First-principles data

DFT-PBEsol run on Au6AgSn8 (#148) finished: E_f = -0.1 eV per atom
DFT-PBEsol run on Zn3AsCl3 (Pm), Ge substituting for As, 1 in 4 (remark: doubtful) finished: total spin moment ms of the cell = 0.333 μ_B, largest atomic spin magnetic moment = 0.055 μ_B
DFT (r2SCAN) run on Pb3SnSe3Te (P4mm), (110) surface, 12.6 Å film finished: mean nearest-neighbour distance = 2.853 angstrom, film thickness measured between the outermost atomic centers = 9.564 angstrom, shortest interatomic distance d_min = 2.784 angstrom
HISS run on IrGa2 (#189), neutral Ga monovacancy (12-fold site), 27-atom supercell finished: density of electronic states g(E) within roughly 0.4 eV on either side of the Fermi level = 0.239 states/eV per atom
r²SCAN+SOC run on Ta3W5 (P4/mmm) (remark: doubtful: it includes the strain energy of another functional's geometry) finished: E_f = -0.1 eV per atom
r²SCAN+SOC run on WPt3 (P63/mmc), Mo substituting for W, 1 in 6 (remark: doubtful: it includes the strain energy of another functional's geometry) finished: substitutional energy = -0.2 eV
hybrid DFT (HSE06) run on YScGa(100) (#129), 10.6 Å thick (remark: doubtful: it includes the strain energy of another functional's geometry) finished: specific surface energy = 1.3 J m⁻²
MACE-MPA-0+D3(BJ) (machine-learned potential) run on AgAuN2O6 (#3) finished: frequency of the highest optical mode at Γ in the computed cell = 1406 cm^-1
DFT (r2SCAN) run on rock-salt gallium monotelluride(110) (#225), 6.1 Å thick finished: density of electronic states g(E) within roughly 0.2 eV on either side of the Fermi level = 0.475 states/eV per atom
DFT (r2SCAN) run on Ti2TaB6 (#191), B-site P, 1-in-18 replacement finished: density of electronic states g(E) within roughly 0.4 eV on either side of the Fermi level = 0.268 states/eV per atom
hybrid DFT (HSE06) run on RhNiCuGa(110) (#216), 10.2 Å thick finished: work function Φ = 4.8 eV
r²SCAN0+SOC run on rhombohedral BiAlO3 (R3c), P substituting for Al, 12.5% P finished: calculated largest energy gap near the Fermi level = 3.434 eV, calculated energy gap between occupied and unoccupied states = 3.434 eV
r²SCANh run on Pb4CdTeS4 (#71) finished: calculated electronic band gap = 0.9 eV
hybrid DFT (HSE06) run on PdAl2 (Fm-3m), Mn substituting for Al, 1 in 32 finished: spin polarization near the Fermi level = -0.07 %, total spin moment ms of the cell = 4.629 μ_B, largest atomic spin magnetic moment = 4.453 μ_B
DFT (r2SCAN) run on CoPtCu4 (P-3m1), (10-10) surface, 6.7 Å film finished: density of electronic states g(E) within roughly 0.2 eV on either side of the Fermi level = 0.488 states/eV per atom, spin polarization near the Fermi level = -28.20 %, largest atomic spin magnetic moment = 2.008 μ_B
hybrid DFT (HSE06) run on SrMg4(110) (#87), 20.3 Å thick finished: calculated electronic band gap = 0.0 eV